Computed values

Within PBEsol, Mg3Cd3Zn6Se8S4 (#8) is found to have a density of 4.586 g/cm³, a mean distance to the nearest neighbour of 2.415 Å, a lattice constant a of 6.999 Å, a lattice constant b of 12.13 Å, a lattice constant c of 13.32 Å and a β of the conventional cell of 90.03 °.

A neutral Sb vacancy (next to 4 Se and 2 Te) in BiSbSeTe2 (P1) (30-atom cell, from the pure elements) was studied in SevenNet-l3i5+D3(BJ) (machine-learned potential), where its formation energy equals 1.16 eV.

Within HSE06@PBE, the (100) surface plane of beta-NaFeO2-type magnesium silicon nitride (film thickness 13.2 Å) is found to have an ionization potential of 5.73 eV.

Cu replacing Mg (site 3 of 3) in Mg2ZnO3 (#164) (1/16 substitution) was studied in r2SCAN+D4, where its net spin moment of the cell equals 1 μB and its largest spin moment on one atom equals 0.620 μB.

Within PBEsol, the (11-20) surface plane of CoNiGe2Si2 (#166) (film thickness 3.9 Å) is found to have a density of states within about 0.2 eV of the Fermi level of 0.457 states/eV per atom.

B11SiAs2 (#12) (two dopants in close proximity) was studied in LAK (remark: doubtful: it includes the strain energy of another functional's geometry), where its interaction energy of the pair (negative for attraction) equals 0.727 eV.

The (11-20) surface plane of WC-type molybdenum monocarbide (film thickness 7.2 Å) was studied in PBEsol, where its surface energy equals 3.74 J/m².

The (110) surface plane of niobium nitride (NbN) (#109) (film thickness 5.1 Å) was studied in PBEsol, where its ionization potential equals 3.07 eV.

The (110) surface plane of zinc-blende mercury telluride (film thickness 9.4 Å) was studied in PBE, where its mean distance to the nearest neighbour equals 2.805 Å, its distance between the film's outermost nuclei equals 7.595 Å and its shortest distance between two atoms equals 2.802 Å.

Within PBEsol, a (110) film of LiIrGa2 (~8 Å thick) is found to have a density of states within about 0.2 eV of the Fermi level of 0.400 states/eV per atom.

Within r2SCAN, LuInTa2O8 (P2) is found to have a mean distance from In to its 6 nearest neighbours of 2.181 Å and a mean distance from Lu to its 6 nearest neighbours of 2.220 Å.

Within WC, HfZrTi2S8 (#3) is found to have a formation energy of -1.46 eV per atom.